{"formula": "FrLiZnPo2", "sg": "I-4m2", "case": "substitutional Bi on the Po site, 1 in every 10 substituted", "xc": "r²SCAN", "substitution energy [eV]": 1.61}
{"formula": "K2CuVS4", "sg": "Fddd", "case": "substitutional As on the S site, 1 in every 16 substituted", "xc": "GGA-PBEsol", "substitution energy [eV]": 2.33}
{"formula": "Hf2CrN3", "sg": "P-3m1", "case": "substitutional Al on the Cr site, 1 in every 8 substituted", "xc": "GGA-PBEsol", "substitution energy [eV]": -0.89}
{"formula": "infinite-layer CaCuO2", "case": "substitutional Te on the Ca site, 1 in every 8 substituted", "xc": "GGA-PBEsol", "substitution energy [eV]": 5.22}
{"formula": "calcium titanate-type magnesium aluminate", "case": "substitutional Ge on the Mg site, 1 in every 6 substituted", "xc": "MS-PBEl", "remark": "doubtful: it includes the strain energy of another functional's geometry", "substitution energy [eV]": 5.15}
{"formula": "Ti2Mn2Ir2GaSi", "sg": "P-4m2", "case": "substitutional Sn on the Si site, 1 in every 4 substituted", "xc": "r²SCAN", "remark": "doubtful: it includes the strain energy of another functional's geometry", "substitution energy [eV]": 1.53}
{"formula": "L12 TiPd3", "sg": "Pm-3m", "case": "Ag substituting for Pd, 1 in 24", "xc": "LDA", "remark": "doubtful: it includes the strain energy of another functional's geometry", "substitution energy [eV]": 1.33}
{"formula": "BaGe7P12", "sg": "R-3", "case": "substitutional As on the P site (site 1 of 2), 1 in every 24 substituted", "xc": "r2SCAN+rVV10", "substitution energy [eV]": 0.08}
{"formula": "Ga4PAs3", "sg": "Pm", "case": "substitutional Ge on the As site (site 5 of 6), 1 in every 12 substituted", "xc": "GGA-PBEsol", "substitution energy [eV]": 1.11}
{"formula": "ilmenite-type zinc metatitanate", "sg": "R-3", "case": "substitutional As on the Ti site, 1 in every 8 substituted", "xc": "r²SCAN", "substitution energy [eV]": 7.51}
{"formula": "monoclinic europium(II) iodide", "case": "substitutional Te on the I site (4-fold site), 1 in every 16 substituted", "xc": "PET-OMat-S (machine-learned potential)", "substitution energy [eV]": 0.69}
{"formula": "YSi2", "sg": "P6/mmm", "case": "As substituting for Si, 1 in 24", "xc": "rMS-RPBEl", "remark": "doubtful: it includes the strain energy of another functional's geometry", "substitution energy [eV]": -0.01}
{"formula": "CaMnFeSi2", "sg": "I-4m2", "case": "substitutional Pt on the Fe site, 1 in every 5 substituted", "xc": "MACE-MPA-0 (machine-learned potential)", "substitution energy [eV]": -1.29}
{"formula": "Y4As3Te", "sg": "P63/mmc", "case": "Cl substituting for Te, 1 in 6", "xc": "HSE", "remark": "doubtful: it includes the strain energy of another functional's geometry", "substitution energy [eV]": 0.54}
{"formula": "CrB-type scandium monosilicide", "case": "substitutional Ru on the Si site, 1 in every 14 substituted", "xc": "MS1", "remark": "doubtful: it includes the strain energy of another functional's geometry", "substitution energy [eV]": 1.05}
{"formula": "K4Cu2SbBi", "sg": "Amm2", "case": "Zn substituting for Cu, 1 in 8", "xc": "MACE-MPA-0 (machine-learned potential)", "substitution energy [eV]": -0.10}
{"formula": "MgZnSSe", "sg": "Cm", "case": "substitutional Li on the Zn site (next to 1 S and 3 Se), 1 in every 8 substituted", "xc": "r²SCAN", "substitution energy [eV]": 0.63}
{"formula": "Ge3Si5", "sg": "P2/m", "case": "P substituting for Si (site 3 of 5), 1 in 20", "xc": "LDA", "substitution energy [eV]": 0.21}
{"formula": "Sc3InO", "sg": "R-3m", "case": "substitutional S on the O site, 1 in every 7 substituted", "xc": "MACE-MPA-0 (machine-learned potential)", "substitution energy [eV]": 3.16}
{"formula": "RbCaH2F", "sg": "P4/mmm", "case": "Cs substituting for Rb, 1 in 6", "xc": "vdW-DF3-opt2", "substitution energy [eV]": -0.11}
{"formula": "V4AuCuC2", "sg": "P-6m2", "case": "substitutional Zn on the Cu site, 1 in every 4 substituted", "xc": "PET-OMat-S (machine-learned potential)", "substitution energy [eV]": -0.49}
{"formula": "H3Fe2O3Cl", "sg": "R-3m", "case": "substitutional Cr on the Fe site (4-fold site), 1 in every 8 substituted", "xc": "r²SCAN", "remark": "doubtful: the reference from which the result counts may be unsound", "substitution energy [eV]": -1.30}
{"formula": "CaMo2O4", "sg": "Imma", "case": "substitutional Cr on the Mo site, 1 in every 8 substituted", "xc": "r²SCAN", "substitution energy [eV]": -1.55}
{"formula": "CaZrIr4Si4", "sg": "P4/mmm", "case": "substitutional Pt on the Ir site, 1 in every 12 substituted", "xc": "PET-MAD-S 1.6 (machine-learned potential)", "substitution energy [eV]": 0.20}